Computed values

BLYP run on ZrTiCN (space group R3m, rhombohedral), Se_N center, 1 in 7 finished: density of states within about 0.4 eV of the Fermi energy = 0.330 states/eV per atom
HSEsol run on nickel monoboride(110) slab (space group I4_1/amd, tetragonal), 4.1 Å film finished: theoretical Eg = 0.0 eV; vs measured: bulk NiB (Cmcm): band gap 0 eV (metallic, no gap)
DFT-HSE06 run on Ga5PAs3Sb (space group R3m) finished: theoretical minimum vertical band gap = 0.467 eV
DFT-HSE06 run on RhRb2F6(11-20) slab (space group P-3m1, trigonal), 11.8 Å film (remark: doubtful: it includes the strain energy of another functional's geometry) finished: surface energy σ = 0.3 J/m2
DFT-r2SCAN run on Al6Ni3Co2Rh (space group P4/mmm, tetragonal), V_Co^0 center, 48-atom cell, from the pure elements finished: formation energy E_f = 1.3 eV
HSEsol run on AgScTe2O8(010) slab (space group Cmmm, orthorhombic), 7.1 Å film finished: ionization potential (IP) = 6.7 eV
DFT-PBEsol run on Co2La2Mg(010) slab (space group Immm, orthorhombic), 11.4 Å film finished: density of states within about 0.2 eV of the Fermi energy = 0.901 states/eV per atom
DFT (LDA) run on ordered WS1.4Se0.6 (space group Cm, monoclinic), isolated sheet, 1 layer (remark: doubtful) finished: ionization potential (IP) = 5.9 eV
DFT-HSE06 run on PdFe7B4 (space group Amm2, orthorhombic), far pair (remark: doubtful: it includes the strain energy of another functional's geometry) finished: E(pair) − E(isolated defects) = -0.012 eV
DFT-r2SCAN run on Pb2Sn4S3Se3 (space group P3m1) finished: a-axis length = 4.213 Å, c lattice constant = 20.66 Å
PET-MAD-S 1.6 (machine-learned potential) run on NaPoSe2 (space group I41/amd) finished: softest optical mode frequency at q = 0 (negative if unstable) = 54.05 1/cm
DFT-PBEsol run on ordered BeHg0.5Zn1.5S3(100) slab (space group C2, monoclinic), 11.1 Å film finished: ionization potential (IP) = 6.0 eV
DFT-PBEsol run on Al3IrMg2 (space group P6_3/mmc, hexagonal), Ir_Al^0 center, 36-atom cell finished: density of states within about 0.4 eV of the Fermi energy = 0.402 states/eV per atom
LAK run on ZrMg2O4 (space group Fd-3m, cubic), Mg_Zr^0 center, 28-atom cell finished: net magnetic moment of the simulation cell (spin only) = 2 μ_B, largest on-site spin moment = 0.371 μ_B
DFT-r2SCAN run on Ga6Y2La (space group P-31m, trigonal) finished: density of states within about 0.4 eV of the Fermi energy = 0.398 states/eV per atom
DFT (LDA) run on sodium hydrogen fluoride (space group Pnnm, orthorhombic), V_H^0 center, 32-atom cell finished: theoretical widest DOS gap near the Fermi level EF = 5.081 eV, theoretical energy of the lowest unoccupied state relative to the highest occupied state = 1.409 eV